Crystal, Symmetry, System, Method, Remark, Result
Ir_i in amorphous Ti47N33O20, -, "geometry-optimized from the largest cavities, site average", r2SCAN, a learned potential made the glass, "net atomic charge of Ir from Bader analysis, saddle point of the easiest hop -0.87 e; Bader atomic volume of Ir at the saddle point of the lowest-barrier jump 23.8 Å^3; Ir magmom at the transition state of the easiest hop 0.0 μ_B; dNN(Ir) at the saddle point of the lowest-barrier hop 2.15 angstrom"
gas-phase dissociative ionization e⁻ + CMe → C + CH3⁺ + 2 e⁻, -, -, PBE0-D3(BJ)//ωB97X-D3(BJ), not checked against measurements, thermodynamic threshold (T = 0 K) 13.83 eV
gas-phase reaction between RhCl3 and atomic H yielding RhCl2 and HCl by abstraction, -, -, ωB97M-V//ωB97X-D3(BJ), -, "Eckart tunneling factor at the highest transition state (100 °C, doublet path) 1; Eckart tunneling factor at the highest transition state (200 °C, doublet path) 1; Eckart tunneling factor at the highest transition state (300 °C, doublet path) 1; Eckart tunneling factor at the highest transition state (400 °C, doublet path) 1"
aqueous oxidation of the Si-Si bond of SiH(OSiH3)(SiH3)-SiH3 (a cluster model of silicon's native oxide) by HO2⁻, -, "stepwise oxidation mechanism, 3 additional explicit waters, etchant concentration 1 mol/L", ωB97M-V/C-PCM//B3LYP-D4, this method missed its lab check, "free energy of the pre-reaction complex with respect to the isolated reactants at 25 °C 29.5 kJ/mol; Gibbs free energy of the first transition state (Si-O bond formation) relative to the separated reactants at 25 °C 23.1 kJ/mol; Gibbs free energy of the intermediate (adduct) relative to the separated reactants at 25 °C -11.1 kJ/mol; free energy of the second transition state (Si–O bond forming, Si–Si and O–O bonds breaking, hydrogen transfer) with respect to the isolated reactants at 25 °C 9.2 kJ/mol; free energy of the product complex with respect to the isolated reactants at 25 °C -539.2 kJ/mol"
"Si(100)-(2×1), with one H on each dimer atom", -, "inhibitor layer of butylphosphonic acid (bound by BuPO3H2 + H* → PC4H10O3* + H2), 1.18 nm² cell", rev-vdW-DF2//r2SCAN+rVV10, r2SCAN+rVV10 missed its lab check on layers' densities and losses; this layer may not form, reaction energy per newly adsorbed molecule as the surface density rises from 5.1 to 5.9 molecules/nm² 1.35 eV
anatase-phase TiO2, -, "film orientation: (001), biaxial strain: -0.5%, space group: I41/amd, axes: ideal anatase cell with a ≤ b", PBEsol on r2SCAN+rVV10 geometries, this method missed its lab check, high-frequency dielectric constant along a 6.86; ε∞ along b 6.86; high-frequency dielectric constant along c 6.25
gas-phase dissociative ionization e⁻ + SbMe2(NCO) → SbMe(NCO)⁺ + CH3 + 2 e⁻, -, -, CCSD(T)//ωB97X-D3(BJ), not checked against measurements, thermodynamic threshold (T = 0 K) 10.28 eV
monoclinic ZrO2, P21/c, "Mo on Zr's site, net spin 1 μB at charge +1 and 2 μB at charge 0", HISS + one-dimensional multiphonon theory with HSE06 coupling, "the host also self-traps holes; from an extrapolated curve; such values missed their lab check badly, and real capture can be far faster", "σp (direct multiphonon, 300 K, q = 0) 1.1e-22 cm²"
the reaction H2* + O* → OH* + H* on Mo(110) precovered with 8.0 O per nm², -, 1.12 nm² cell, harmonic transition-state theory on rev-vdW-DF2, "this method missed its lab check on clean surfaces' barriers; the layer rearranges into a higher form than its reference, and a lower one may exist", "log10 of the forward rate constant in s⁻¹ at 200 °C, per site at unit coverages 2.0; log10 of the forward rate constant in s⁻¹ at 300 °C, per site at unit coverages 3.4; log10 of the forward rate constant in s⁻¹ at 400 °C, per site at unit coverages 4.4; log₁₀(k_−1/s⁻¹), reverse step, per site with θ = 1 for each reacting adsorbate, T = 300 °C 4.7"
antipolar Pbca phase of Hf0.5Zr0.5O2 with 6.25% cation-site Sc and 3.12% anion-site F substitution, -, "σ = 0, single SQS configuration, Hf15Zr15Sc2O62F2", PBEsol, not checked against measurements, minimum pseudocubic lattice parameter 5.005 angstrom; intermediate pseudocubic lattice constant 5.064 angstrom; longest edge of the pseudocubic cell 5.229 angstrom
orthorhombic germanium(II) selenide, -, Al dopant on a Ge site, HSE06, not checked against measurements, most positive stable charge state 1 e; lowest stable defect charge state -1 e
the aqueous cleavage of the Si-N bond of Si(CH3)3-NHSiH3 (a cluster model of SiCN) by F⁻, -, "3 further explicit waters, etchant at 1 mol/L, direct path with no adduct", LC-ωPBE-D3(BJ)/SMD//B3LYP-D4, this method missed its lab check; ωB97M-V's Si-N barriers are far below those from measured etch rates, ΔG‡ at 25 °C (maximum rise in G from the reactants or any prior minimum) 110.2 kJ/mol; log10 of the Eyring rate constant per bond (s⁻¹) at 25 °C and 1 M etchant -6.5
isolated slab with 6 metal-atom layers built from bulk non-polar Pbcn HfO2 in the (100) orientation, -, "HF adsorbed on both surfaces at 1 per 30 Å² each, indexed to lattice parameters 4.9, 5.7 and 5.2 Å", r2SCAN+rVV10, not checked against measurements, "layer-averaged bond length for cation layer 1 (layer 1 outermost, both faces averaged) 2.036 angstrom; layer-averaged bond length for cation layer 2 (layer 1 outermost, both faces averaged) 2.079 angstrom; layer-averaged bond length for cation layer 3 (layer 1 outermost, both faces averaged) 2.081 angstrom"
bare W(110), -, "reaction [O]* + Mo(CO)6 → [O]Mo(CO)5* + CO at a full inhibitor layer of CF3COOH (bound by CF3COOH → C2OF3* + O* + ½ H2; 3.4 per nm²), less one molecule per cell,, 1.48 nm² cell, gas at 10 Pa", transition-state theory on rev-vdW-DF2//r2SCAN+rVV10, not checked against measurements; an upper limit; with estimated vibrations, "log10(net TOF / s⁻¹) at 150 °C, without competing reactions 2.3; log10(net TOF / s⁻¹) at 250 °C, without competing reactions 2.3; log10(net TOF / s⁻¹) at 350 °C, without competing reactions 2.3"
the gas-phase dissociative ionization e⁻ + GeH3(iBu) → GeH3⁺ + iBu + 2 e⁻, -, -, PBE0-D3(BJ)//ωB97X-D3(BJ), not checked against measurements, thermodynamic threshold (T = 0 K) 11.11 eV
the aqueous cleavage of the In-O bond of [In(OH)3-OSi(OH)3]⁻ (a cluster model of a silicate of In) by HF, -, "3 further explicit waters, etchant at 1 mol/L, a path on which the metal first binds the new group", r2SCAN-D4/SMD//B3LYP-D4, "this method missed its lab check; the change with temperature is unreliable; the metal has fewer neighbors than in many solids, so may react far more easily than its film; the metal may hold too few waters; ωB97M-V's barriers on metals are below measured ones; forms with a further bridge, which can be much lower, were left out", log10 of the Eyring rate constant per bond (s⁻¹) at 80 °C and 1 M etchant 7.8